Computed values

*Mo(CH2CHCH2)4 → *Mo(CH2CHCH2)3(CH2CHCH) + *H on Mo(110) predosed with hydrogen to 11.4 atoms nm⁻², slab cell with a surface area of 1.75 nm² by harmonic transition-state theory on rev-vdW-DF2 (remark: this method missed its lab check on clean surfaces' barriers; any barrier to entering the layer is left out; may be too fast, as any rise to the separated fragments isn't counted) => log10 of the reaction probability per collision from the gas (300 °C, if the layer doesn't block it) 0.0
the reaction Rh(CH2CHCH2)(CO)2* → Rh(CH2CHCH)(CO)2* + H* on Rh(211) precovered with 7.5 CO per nm², 1.07 nm² cell by harmonic transition-state theory on optB88-vdW//rev-vdW-DF2 (remark: the same calculation in rev-vdW-DF2 missed its lab check on clean surfaces' barriers; the barrier may be too high, as the path starts above the reactants' lowest state; the layer rearranges into a higher form than its reference, and a lower one may exist; may be too fast, as any rise to the separated fragments isn't counted) => log10 of the reaction probability per collision from the gas (300 °C, if the layer doesn't block it) 0.0
conversion of adsorbed HCHO to adsorbed CH2 plus adsorbed oxygen on Ru(0001) covered beforehand by 2.9 TMM per nm², 1.02 nm² cell, tmm: trimethylenemethane by harmonic transition-state theory on RPBE//rev-vdW-DF2 (remark: any barrier to entering the layer is left out) => log10 of the reaction probability per collision from the gas (300 °C, if the layer doesn't block it) -15.8
reaction Ir(C2H4)2(Cp)* → Ir(cyclo[CCHCHCHCH])(C2H4)2* + H* on Ir(111) precovered with 1.2 (Cp) per nm², slab cell with a surface area of 1.61 nm² by harmonic transition-state theory on RPBE//rev-vdW-DF2 (remark: any barrier to entering the layer is left out; may be too fast, as any rise to the separated fragments isn't counted) => log10 of the reaction probability per collision from the gas (300 °C, if the layer doesn't block it) -13.3